Simulation summary

Task: estimate the r2SCAN+rVV10 result for ZrCl4 adsorbed on Si(100)-(2×1), with one NH2 and one H on each dimer, and every NH2 on the same side of the row (coverage 0.85 per nm², intact) (remark: not checked against measurements).
Answer: E_slab+ads − E_slab − E_ads,free -1.79 eV

Q: What does transition-state theory on r2SCAN+rVV10 give for the reaction [C4H12NSi]* + Hf(NMe2)4 → NMe2* + [C4H12NSi]Hf(NMe2)3* (Hf(NMe2)4 = tetrakis(dimethylamido)hafnium) at a full inhibitor layer of bis(dimethylamino)dimethylsilane (bound by SiMe2(NMe2)2 → SiC4H12N* + C2H6N*; 1.3 per nm²) on bare C54-TiSi2(001) (1.57 nm² cell, gas at 10 Pa) (remark: not checked against measurements; from a constrained structure, not a true saddle; other bonds change too; the final products' energy is unknown; the slab has a lower form; with estimated vibrations)?
A: The log10 of the site-normalized net reaction rate in s⁻¹ at 150 °C, with competing channels neglected is -42.0, the log10 of the site-normalized net reaction rate in s⁻¹ at 250 °C, with competing channels neglected is -35.3 and the log10 of the site-normalized net reaction rate in s⁻¹ at 350 °C, with competing channels neglected is -30.8.

Task: estimate the harmonic transition-state theory on optB88-vdW//rev-vdW-DF2 result for CH2CHCH2* → CH2CHCH* + H* on Ru(0001) (remark: the same calculation in rev-vdW-DF2 missed its lab check on barriers).
Answer: base-10 logarithm of the forward reaction rate constant in s⁻¹ at 200 °C 10.0, base-10 logarithm of the forward reaction rate constant in s⁻¹ at 300 °C 10.5, base-10 logarithm of the forward reaction rate constant in s⁻¹ at 400 °C 10.9 and log10 of the reverse rate constant in s⁻¹ at 300 °C, per site at unit coverages 7.7

Q: What does r²SCAN give for the N primary knock-on atom (PKA) in Si3N4 (β-Si3N4 structure, on a threefold axis, bonded to 3 Si, 182-atom cell at 0 K, kicked along [0.03 -0.27 0.24 1], 41° from pointing at a bonded neighbour, on a line that passes 0.9 Å from the N atom 2.7 Å ahead, one trajectory after a recoil of 17.2 eV) (remark: not checked against measurements)?
A: The excess potential energy ΔE_pot over the pristine lattice at the trajectory's highest-energy snapshot is 14.68 eV.